Computed values

r2SCAN meta-GGA gives orthorhombic indium aluminum arsenide InAl₂As₃ in Imm2, No. 44 (-2.4% biaxial strain parallel to (001)) a longest As–X distance (X = first-shell neighbor) of 2.624 angstrom and an ε⊥ (normal to the (001) plane) of 2.341 %.